Formula & Symmetry & System & Theory & WF [eV] \\
\hline
(11$\bar{1}$) Li$_4$O$_6$ surface & Cc, #9 & 2 O termination above 2 Li & DFT (r2SCAN) & 5.07 \\
(100) Al$_7$O$_{16}$Sr$_6$ surface & I$\bar{4}$3d, #220 & Al termination above SrO$_2$ & DFT (r2SCAN) & 2.80 \\